[transition-state theory on optB88-vdW//r²SCAN+rVV10] amorphous SiO2 surface bearing 4.1 OH groups per nm², BCl3 adsorbed, in-plane cell area 1.45 nm², pressure of the gas 10 Pa (remark: not checked against measurements; one patch of a glass that a learned potential made; the slab has a lower form): log10 of the equilibrium site occupancy (fraction of sites) by the intact molecule at 250 °C, neglecting reactions = -6.0
[transition-state theory on optB88-vdW//r²SCAN+rVV10] amorphous Al2O3 surface bearing 7.2 OH groups per nm², tricarbonyl(trimethylenemethane)ruthenium adsorbed on a full inhibitor layer of bis(dimethylamino)dimethylsilane (bound by SiMe2(NMe2)2 + H* → SiC4H12N* + C2H7N; 1.8 per nm²), in-plane cell area 1.11 nm², pressure of the gas 10 Pa (remark: not checked against measurements; one patch of a glass that a learned potential made; the slab has a lower form; with estimated vibrations): log10 of the equilibrium site occupancy (fraction of sites) by the intact molecule at 250 °C, neglecting reactions = -7.5
[transition-state theory on r²SCAN+rVV10] clean Cu(111), MoO2Cl2 adsorbed on a full inhibitor layer of acetylacetone (enol) (bound by Hacac → C5H7O2* + ½ H2; 2.7 per nm²), less one molecule per cell,, in-plane cell area 1.48 nm², pressure of the gas 10 Pa (remark: not checked against measurements; with estimated vibrations): log10 of the equilibrium site occupancy (fraction of sites) by the intact molecule at 400 °C, neglecting reactions = -0.1
[transition-state theory on r²SCAN+rVV10] clean Ru(0001), tetrakis(ethylmethylamido)hafnium adsorbed on a full inhibitor layer of 3-hexyne (bound by hexyne → C6H9* + ½ H2; 3.2 per nm²), in-plane cell area 1.57 nm², pressure of the gas 10 Pa (remark: not checked against measurements; with estimated vibrations): log10 of the equilibrium site occupancy (fraction of sites) by the intact molecule at 250 °C, neglecting reactions = -9.3
[transition-state theory on optB88-vdW//r²SCAN+rVV10] TiN(111), with a full layer of O in the places of the next N, and H on one O in three, tetrakis(dimethylamido)hafnium adsorbed on a full inhibitor layer of trimethoxy(propyl)silane (bound by Si(nPr)(OMe)3 + H* → SiC5H13O2* + CH4O; 1.8 per nm²), less one molecule per cell,, 1.62 nm² cell, gas at 10 Pa (remark: not checked against measurements; with estimated vibrations): log10 of the equilibrium site occupancy (fraction of sites) by the intact molecule at 250 °C, neglecting reactions = -3.5
[transition-state theory on r²SCAN+rVV10] clean Co(0001), HfCl4 adsorbed on a full inhibitor layer of acetic acid (bound by AcOH → C2H3O2* + ½ H2; 6.8 per nm²), in-plane cell area 1.47 nm², pressure of the gas 10 Pa (remark: not checked against measurements; with estimated vibrations): log10 of the equilibrium site occupancy (fraction of sites) by the intact molecule at 250 °C, neglecting reactions = -10.0
[transition-state theory on r²SCAN+rVV10] clean W(110), tetrakis(dimethylamido)hafnium adsorbed on a full inhibitor layer of chlorotrimethylsilane (bound by SiMe3Cl → SiC3H9* + Cl*; 2.0 per nm²), less one molecule per cell,, in-plane cell area 1.48 nm², pressure of the gas 10 Pa (remark: not checked against measurements; the inhibitors move aside, over an unknown barrier; with estimated vibrations): log10 of the equilibrium site occupancy (fraction of sites) by the intact molecule at 250 °C, neglecting reactions = 0.0
[transition-state theory on rev-vdW-DF2//r²SCAN+rVV10] amorphous HfO2 surface bearing 6.7 OH groups per nm², Mo(CO)6 adsorbed, in-plane cell area 1.19 nm², pressure of the gas 10 Pa (remark: not checked against measurements; one patch of a glass that a learned potential made): log10 of the equilibrium site occupancy (fraction of sites) by the intact molecule at 250 °C, neglecting reactions = -8.4